Relaxed structures from a DFT study of Hf(CH3NCH2)(N(CH3)2)3 adsorbed on Si-terminated HfSi(210) (axes b < c < a)

They can include metastable forms and reference structures, such as a clean host or a free molecule. Learned potentials proposed many of the starting structures, and made any amorphous part.

A slab (C8H23Hf49N4Si48), relaxed in rev-vdW-DF2 with the first 40 atoms held:
132
Lattice="14.6273 0 0 -0.3528 14.6231 0 0 0 25" pbc="T T F"
Si 0.354 1.42 6
Si 6.852 2.216 6
Si 11.236 5.076 6
Si 3.107 5.872 6
Si 7.491 8.732 6
Si 13.99 9.527 6
Si 3.746 12.387 6
Si 10.244 13.183 6
Hf 12.425 0.544 6.156
Hf 2.293 3.295 6.156
Hf 8.68 4.2 6.156
Hf 13.176 6.951 6.156
Hf 4.935 7.856 6.156
Hf 9.431 10.607 6.156
Hf 1.19 11.512 6.156
Hf 5.686 14.262 6.156
Hf 9.094 0.878 6.669
Hf 13.59 3.629 6.669
Hf 5.349 4.534 6.669
Hf 9.845 7.285 6.669
Hf 1.604 8.19 6.669
Hf 6.1 10.94 6.669
Hf 12.486 11.846 6.669
Hf 2.355 14.596 6.669
Si 4.535 1.957 6.825
Si 11.034 2.753 6.825
Si 0.79 5.613 6.825
Si 7.289 6.409 6.825
Si 11.673 9.269 6.825
Si 3.543 10.065 6.825
Si 7.928 12.925 6.825
Si -0.201 13.721 6.825
Si 4.901 0.217 8.543
Si 9.285 3.077 8.543
Si 1.156 3.873 8.543
Si 5.54 6.732 8.543
Si 12.038 7.528 8.543
Si 1.795 10.388 8.543
Si 8.293 11.184 8.543
Si 12.677 14.044 8.543
Hf 0.349 1.288 8.745
Hf 2.978 5.861 8.748
Hf 6.724 2.213 8.755
Hf 11.236 4.938 8.768
Hf 7.473 8.609 8.774
Hf 13.857 9.534 8.755
Hf 3.734 12.251 8.766
Hf 10.113 13.176 8.76
Hf 11.664 1.624 9.245
Hf 3.393 2.563 9.233
Hf 7.916 5.279 9.247
Hf 14.276 6.189 9.221
Hf 4.165 8.937 9.241
Hf 10.524 9.862 9.245
Hf 0.421 12.6 9.225
Hf 6.784 13.526 9.225
Si 9.063 0.797 9.346
Si 5.317 4.452 9.347
Si 1.569 8.095 9.332
Si 13.513 3.581 9.36
Si 9.757 7.244 9.35
Si 5.997 10.921 9.409
Si 12.443 11.759 9.367
Si 2.26 14.586 9.387
Hf 4.826 0.222 11.167
Hf 9.303 2.992 11.188
Hf 1.09 3.873 11.192
Hf 5.557 6.655 11.179
Hf 11.933 7.517 11.177
Si -0.127 8.268 11.192
Hf 8.214 11.185 11.191
Si 2.59 12.867 11.186
Hf 12.647 13.972 11.167
Si 3.658 4.748 11.349
Si 7.393 1.085 11.353
Si 13.866 1.907 11.353
Si 10.085 5.576 11.379
Si 6.33 9.268 11.386
Si 10.771 12.048 11.373
Hf 1.674 10.291 11.463
Hf 6.022 3.344 11.612
Hf 12.372 4.241 11.627
Hf 2.244 6.975 11.592
Hf 8.625 7.915 11.621
Hf 9.409 14.309 11.616
Hf 13.155 10.591 11.651
Hf 1.551 0.573 11.851
Hf 4.828 11.628 11.857
Si 0.227 12.667 11.924
Si 3.457 2.443 12.022
Si 4.018 8.917 12.016
Si 6.857 13.386 11.99
Si 11.525 1.642 12.064
Si 7.767 5.306 12.068
Si 14.295 6.033 12.061
Si 10.545 9.714 12.065
C 0.048 10.061 13.37
H 13.872 10.794 13.735
H -0.217 9.065 13.759
N 1.37 10.432 13.761
H 4.441 14.332 13.936
Hf 2.153 12.511 13.981
N 1.683 0.069 14.079
N 4.372 12.2 14.059
H 13.921 14.011 14.216
H 1.803 8.442 14.384
H 14.501 1.124 14.545
H 4.866 10.162 14.457
H 5.922 13.592 14.549
H 3.511 1.086 14.554
C 4.82 13.513 14.573
C 0.323 0.122 14.679
C 1.929 9.48 14.743
H 3.001 9.648 14.882
C 5.027 11.16 14.89
H 6.117 11.34 14.913
C 2.504 0.94 14.957
H 2.044 1.942 15.039
H -0.243 11.948 15.452
H 4.484 13.693 15.611
H 1.422 9.578 15.716
H 0.025 14.545 15.764
H 4.658 11.157 15.931
H 2.57 0.509 15.975
N 1.778 12.325 16.018
C 0.402 11.976 16.347
H 0.33 10.983 16.837
H -0.05 12.711 17.042
H 3.596 12.703 17.038
C 2.557 12.412 17.235
H 2.579 11.442 17.776
H 2.131 13.158 17.938

A slab (C8H23Hf49N4Si48), relaxed in rev-vdW-DF2 with the first 40 atoms held:
132
Lattice="14.6273 0 0 -0.3528 14.6231 0 0 0 25" pbc="T T F"
Si 0.354 1.42 6
Si 6.852 2.216 6
Si 11.236 5.076 6
Si 3.107 5.872 6
Si 7.491 8.732 6
Si 13.99 9.527 6
Si 3.746 12.387 6
Si 10.244 13.183 6
Hf 12.425 0.544 6.156
Hf 2.293 3.295 6.156
Hf 8.68 4.2 6.156
Hf 13.176 6.951 6.156
Hf 4.935 7.856 6.156
Hf 9.431 10.607 6.156
Hf 1.19 11.512 6.156
Hf 5.686 14.262 6.156
Hf 9.094 0.878 6.669
Hf 13.59 3.629 6.669
Hf 5.349 4.534 6.669
Hf 9.845 7.285 6.669
Hf 1.604 8.19 6.669
Hf 6.1 10.94 6.669
Hf 12.486 11.846 6.669
Hf 2.355 14.596 6.669
Si 4.535 1.957 6.825
Si 11.034 2.753 6.825
Si 0.79 5.613 6.825
Si 7.289 6.409 6.825
Si 11.673 9.269 6.825
Si 3.543 10.065 6.825
Si 7.928 12.925 6.825
Si -0.201 13.721 6.825
Si 4.901 0.217 8.543
Si 9.285 3.077 8.543
Si 1.156 3.873 8.543
Si 5.54 6.732 8.543
Si 12.038 7.528 8.543
Si 1.795 10.388 8.543
Si 8.293 11.184 8.543
Si 12.677 14.044 8.543
Hf 7.484 8.597 8.742
Hf 0.348 1.29 8.765
Hf 6.719 2.208 8.759
Hf 11.242 4.95 8.76
Hf 2.975 5.867 8.752
Hf 13.853 9.502 8.77
Hf 3.746 12.25 8.76
Hf 10.118 13.177 8.756
Hf 11.659 1.625 9.244
Hf 3.391 2.548 9.242
Hf 7.893 5.286 9.217
Hf 14.274 6.214 9.223
Hf 4.175 8.938 9.25
Hf 10.524 9.869 9.203
Hf 0.426 12.587 9.238
Hf 6.785 13.52 9.249
Si 9.055 0.791 9.344
Si 5.305 4.443 9.348
Si 1.574 8.107 9.342
Si 6.019 10.902 9.346
Si 13.509 3.594 9.372
Si 9.744 7.261 9.398
Si 12.469 11.745 9.398
Si 2.271 14.553 9.35
Hf 4.816 0.216 11.187
Hf 9.283 2.973 11.176
Hf 1.103 3.832 11.171
Si 9.969 5.557 11.186
Hf 5.553 6.637 11.181
Hf 1.816 10.301 11.189
Hf 8.189 11.225 11.16
Hf 12.695 13.973 11.187
Si 6.362 9.227 11.318
Si 10.781 12.106 11.294
Si 7.38 1.071 11.36
Si 13.84 1.929 11.376
Si 3.652 4.726 11.357
Hf 11.972 7.398 11.419
Si -0.089 8.39 11.36
Si 2.604 12.888 11.363
Hf 1.499 0.596 11.625
Hf 5.997 3.313 11.613
Hf 2.316 7.006 11.595
Hf 4.895 11.565 11.618
Hf 9.394 14.321 11.617
Hf 12.365 4.308 11.668
Si 14.46 6.027 11.922
Hf 8.643 7.905 11.877
Si 10.507 9.774 11.853
Hf 13.096 10.632 11.864
Si 7.743 5.259 12.046
Si 0.289 12.617 12.042
Si 11.521 1.655 12.066
Si 3.422 2.395 12.068
Si 4.048 8.969 12.072
Si 6.803 13.378 12.075
C 11.721 5.799 13.44
H 10.695 5.518 13.72
H 12.42 5.042 13.893
N 12.06 7.115 13.91
N 8.843 8.29 14.124
H 8.159 10.318 14.077
N 12.655 10.576 14.103
H 14.186 7.005 14.212
H 10.951 11.869 14.203
Hf 11.056 8.88 14.284
H 12.513 12.711 14.312
H 6.883 9.121 14.415
H -0.067 9.667 14.457
C 7.945 9.369 14.598
C 11.974 11.79 14.61
H 9.284 6.296 14.774
C 13.251 7.158 14.78
H 7.575 6.748 14.896
C 13.909 10.444 14.883
H -0.152 11.392 14.857
C 8.606 7.128 15.013
H 13.328 8.134 15.286
H 13.173 6.385 15.563
H 8.075 9.526 15.684
H 11.927 11.771 15.711
H 13.694 10.201 15.944
H 8.755 7.412 16.071
N 10.837 9.127 16.337
H 9.9 11.033 16.358
H 11.484 7.151 16.773
C 10.264 10.259 17.049
C 11.18 8.076 17.284
H 9.406 9.943 17.676
H 11 10.735 17.729
H 10.315 7.821 17.93
H 12.008 8.379 17.958

A slab (C8H23Hf49N4Si48), relaxed in rev-vdW-DF2 with the first 40 atoms held:
132
Lattice="14.6273 0 0 -0.3528 14.6231 0 0 0 25" pbc="T T F"
Si 0.354 1.42 6
Si 6.852 2.216 6
Si 11.236 5.076 6
Si 3.107 5.872 6
Si 7.491 8.732 6
Si 13.99 9.527 6
Si 3.746 12.387 6
Si 10.244 13.183 6
Hf 12.425 0.544 6.156
Hf 2.293 3.295 6.156
Hf 8.68 4.2 6.156
Hf 13.176 6.951 6.156
Hf 4.935 7.856 6.156
Hf 9.431 10.607 6.156
Hf 1.19 11.512 6.156
Hf 5.686 14.262 6.156
Hf 9.094 0.878 6.669
Hf 13.59 3.629 6.669
Hf 5.349 4.534 6.669
Hf 9.845 7.285 6.669
Hf 1.604 8.19 6.669
Hf 6.1 10.94 6.669
Hf 12.486 11.846 6.669
Hf 2.355 14.596 6.669
Si 4.535 1.957 6.825
Si 11.034 2.753 6.825
Si 0.79 5.613 6.825
Si 7.289 6.409 6.825
Si 11.673 9.269 6.825
Si 3.543 10.065 6.825
Si 7.928 12.925 6.825
Si -0.201 13.721 6.825
Si 4.901 0.217 8.543
Si 9.285 3.077 8.543
Si 1.156 3.873 8.543
Si 5.54 6.732 8.543
Si 12.038 7.528 8.543
Si 1.795 10.388 8.543
Si 8.293 11.184 8.543
Si 12.677 14.044 8.543
Hf 11.231 4.943 8.745
Hf 10.108 13.182 8.747
Hf 0.36 1.279 8.753
Hf 6.719 2.208 8.761
Hf 2.972 5.861 8.76
Hf 7.495 8.592 8.763
Hf 13.854 9.523 8.758
Hf 3.743 12.252 8.76
Hf 11.66 1.635 9.206
Hf 7.917 5.28 9.248
Hf 14.271 6.22 9.232
Hf 4.172 8.933 9.245
Hf 10.536 9.864 9.245
Hf 0.425 12.592 9.233
Hf 6.779 13.519 9.248
Si 9.049 0.79 9.348
Hf 3.373 2.544 9.251
Si 5.312 4.441 9.35
Si 1.573 8.104 9.346
Si 13.499 3.618 9.38
Si 9.773 7.242 9.358
Si 6.021 10.896 9.352
Si 12.452 11.769 9.359
Si 2.274 14.548 9.372
Hf 4.825 0.192 11.191
Si 13.813 1.888 11.151
Hf 9.271 2.994 11.166
Hf 1.079 3.847 11.201
Hf 5.562 6.644 11.188
Hf 11.969 7.53 11.193
Hf 1.821 10.302 11.179
Hf 8.2 11.173 11.184
Si -0.086 8.397 11.348
Si 10.771 12.01 11.29
Si 7.387 1.067 11.37
Si 3.653 4.75 11.351
Si 10.128 5.558 11.365
Si 6.348 9.225 11.374
Si 2.6 12.905 11.36
Hf 12.662 13.945 11.367
Hf 6.043 3.352 11.619
Hf 2.272 6.991 11.613
Hf 8.642 7.902 11.628
Hf 13.14 10.634 11.615
Hf 4.887 11.558 11.621
Hf 9.376 14.258 11.61
Hf 1.458 0.644 11.764
Hf 12.418 4.197 11.837
Si 11.464 1.632 11.909
Si 3.529 2.38 11.976
Si 14.329 6.082 12.011
Si 0.31 12.566 12.011
Si 7.791 5.305 12.064
Si 4.027 8.951 12.067
Si 10.559 9.705 12.066
Si 6.803 13.353 12.075
C 1.856 2.621 13.388
H 1.192 3.547 13.353
H 10.57 0.121 13.822
N 1.116 1.441 13.838
Hf 13.517 1.596 13.944
H 10.529 12.94 13.855
N 12.283 14.176 13.902
H 2.612 2.908 14.14
N 12.576 3.673 14.07
H 10.582 2.9 14.229
C 10.866 13.931 14.224
H 2.702 0.058 14.281
H 12.714 12.176 14.504
H 14.11 13.262 14.511
H 14.451 4.572 14.586
C 11.245 3.624 14.727
H 10.748 4.611 14.689
C 13.037 13.213 14.732
C 1.902 0.625 14.794
H 13.042 5.612 14.845
C 13.401 4.57 14.914
H 10.677 13.933 15.314
H 0.89 14.537 15.307
H 2.385 1.265 15.552
H 11.352 3.342 15.791
H 12.875 13.39 15.811
N 13.641 1.599 16.028
H 13.356 4.254 15.969
H 0.837 2.672 16.198
H 11.698 0.812 16.355
C 0.084 2.174 16.826
C 12.581 1.148 16.914
H 0.6 1.406 17.438
H 14.323 2.935 17.532
H 12.909 0.313 17.568
H 12.246 1.964 17.588

A slab (C8H23Hf49N4Si48), relaxed in rev-vdW-DF2 with the first 40 atoms held:
132
Lattice="14.6273 0 0 -0.3528 14.6231 0 0 0 25" pbc="T T F"
Si 0.354 1.42 6
Si 6.852 2.216 6
Si 11.236 5.076 6
Si 3.107 5.872 6
Si 7.491 8.732 6
Si 13.99 9.527 6
Si 3.746 12.387 6
Si 10.244 13.183 6
Hf 12.425 0.544 6.156
Hf 2.293 3.295 6.156
Hf 8.68 4.2 6.156
Hf 13.176 6.951 6.156
Hf 4.935 7.856 6.156
Hf 9.431 10.607 6.156
Hf 1.19 11.512 6.156
Hf 5.686 14.262 6.156
Hf 9.094 0.878 6.669
Hf 13.59 3.629 6.669
Hf 5.349 4.534 6.669
Hf 9.845 7.285 6.669
Hf 1.604 8.19 6.669
Hf 6.1 10.94 6.669
Hf 12.486 11.846 6.669
Hf 2.355 14.596 6.669
Si 4.535 1.957 6.825
Si 11.034 2.753 6.825
Si 0.79 5.613 6.825
Si 7.289 6.409 6.825
Si 11.673 9.269 6.825
Si 3.543 10.065 6.825
Si 7.928 12.925 6.825
Si -0.201 13.721 6.825
Si 4.901 0.217 8.543
Si 9.285 3.077 8.543
Si 1.156 3.873 8.543
Si 5.54 6.732 8.543
Si 12.038 7.528 8.543
Si 1.795 10.388 8.543
Si 8.293 11.184 8.543
Si 12.677 14.044 8.543
Hf 3.748 12.251 8.747
Hf 10.112 13.174 8.746
Hf 0.353 1.285 8.758
Hf 6.711 2.218 8.753
Hf 11.229 4.94 8.76
Hf 2.972 5.866 8.76
Hf 7.486 8.598 8.761
Hf 13.85 9.528 8.763
Hf 11.668 1.622 9.233
Hf 3.392 2.557 9.233
Hf 14.271 6.214 9.245
Hf 4.165 8.93 9.248
Hf 10.528 9.87 9.248
Hf 0.421 12.599 9.245
Hf 6.794 13.524 9.206
Si 13.505 3.595 9.346
Hf 7.903 5.261 9.251
Si 6.012 10.893 9.348
Si 9.085 0.787 9.38
Si 5.302 4.452 9.371
Si 9.752 7.245 9.35
Si 1.562 8.11 9.352
Si 12.445 11.773 9.358
Si 2.279 14.56 9.359
Si 7.348 1.06 11.151
Hf 9.262 2.999 11.201
Hf 1.068 3.897 11.179
Hf 5.518 6.656 11.191
Hf 11.949 7.549 11.188
Hf 1.786 10.295 11.184
Hf 8.21 11.168 11.166
Hf 12.68 13.975 11.193
Si 13.837 1.944 11.348
Si 10.102 5.595 11.35
Si 2.561 12.886 11.29
Hf 4.802 0.2 11.367
Si 3.652 4.738 11.359
Si -0.117 8.397 11.374
Si 6.33 9.238 11.371
Si 10.753 12.087 11.366
Hf 1.481 0.598 11.615
Hf 12.376 4.268 11.613
Hf 2.25 6.992 11.621
Hf 8.646 7.95 11.619
Hf 13.132 10.658 11.628
Hf 4.841 11.545 11.61
Hf 6.049 3.301 11.764
Hf 9.336 14.343 11.838
Si 6.795 13.329 11.909
Si 11.528 1.676 12.011
Si 3.368 2.441 12.011
Si 7.736 5.412 11.977
Si 14.292 6.07 12.067
Si 3.999 8.951 12.075
Si 10.556 9.744 12.064
Si 0.261 12.618 12.066
H 8.959 3.107 13.351
C 8.019 3.75 13.387
N 6.856 2.982 13.836
H 5.306 12.398 13.823
Hf 7.062 0.759 13.944
H 3.495 12.668 13.854
N 4.69 14.45 13.904
H 8.29 4.51 14.141
N 8.805 14.486 14.071
H 8.068 12.479 14.231
C 4.477 13.028 14.224
H 5.428 4.529 14.281
H 3.031 0.217 14.497
H 4.091 1.633 14.519
H 10.02 1.755 14.588
C 4.06 0.558 14.733
H 9.773 12.676 14.696
C 8.778 13.155 14.73
H 11.088 0.367 14.844
C 6.021 3.749 14.794
C 10.039 0.705 14.914
H 5.334 3.071 15.314
H 4.483 12.837 15.314
H 6.651 4.254 15.545
H 4.233 0.393 15.812
H 8.49 13.259 15.793
H 9.726 0.652 15.97
N 7.061 0.89 16.029
H 8.103 2.733 16.186
H 5.934 13.567 16.375
C 7.623 1.974 16.819
C 6.268 14.457 16.925
H 6.849 2.478 17.434
H 8.394 1.601 17.523
H 5.787 0.163 17.579
H 7.088 14.132 17.598
